Relaxed structures from a DFT study of a free-standing 2.93 nm thick (001) film of TaAs (I41md); 20 atomic layers, unlike faces with the top one Ta-terminated

They can include metastable forms, forms that only their symmetry keeps from distorting, and reference structures, such as a clean host or a free molecule. Many lattices were held, and may come from another functional.

A film (10 As and 10 Ta atoms), relaxed in PBEsol:
20
Lattice="3.4446 0 0 0 3.4446 0 0 0 42.3" pbc="T T F"
As 1.722 0 7.583
Ta 0 1.722 8.598
As 1.722 1.722 10.546
Ta 0 0 11.517
As 0 1.722 13.461
Ta 1.722 0 14.415
As 0 0 16.361
Ta 1.722 1.722 17.309
As 1.722 0 19.254
Ta 0 1.722 20.198
As 1.722 1.722 22.142
Ta 0 0 23.085
As 0 1.722 25.028
Ta 1.722 0 25.971
As 0 0 27.915
Ta 1.722 1.722 28.858
As 1.722 0 30.801
Ta 0 1.722 31.746
As 1.722 1.722 33.728
Ta 0 0 34.484

A film (10 As and 10 Ta atoms), relaxed in r2SCAN:
20
Lattice="3.4446 0 0 0 3.4446 0 0 0 42.3" pbc="T T F"
As 1.722 0 7.374
Ta 0 1.722 8.424
As 1.722 1.722 10.387
Ta 0 0 11.381
As 0 1.722 13.342
Ta 1.722 0 14.32
As 0 0 16.283
Ta 1.722 1.722 17.255
As 1.722 0 19.219
Ta 0 1.722 20.189
As 1.722 1.722 22.152
Ta 0 0 23.12
As 0 1.722 25.081
Ta 1.722 0 26.05
As 0 0 28.012
Ta 1.722 1.722 28.983
As 1.722 0 30.94
Ta 0 1.722 31.913
As 1.722 1.722 33.912
Ta 0 0 34.663

A film (10 As and 10 Ta atoms, net moment 1.5 μB), relaxed in r2SCAN:
20
Lattice="3.4446 0 0 0 3.4446 0 0 0 42.3" pbc="T T F"
As 1.722 0 7.375
Ta 0 1.722 8.425
As 1.722 1.722 10.387
Ta 0 0 11.381
As 0 1.722 13.342
Ta 1.722 0 14.32
As 0 0 16.283
Ta 1.722 1.722 17.256
As 1.722 0 19.219
Ta 0 1.722 20.189
As 1.722 1.722 22.151
Ta 0 0 23.12
As 0 1.722 25.082
Ta 1.722 0 26.05
As 0 0 28.011
Ta 1.722 1.722 28.98
As 1.722 0 30.941
Ta 0 1.722 31.917
As 1.722 1.722 33.915
Ta 0 0 34.658
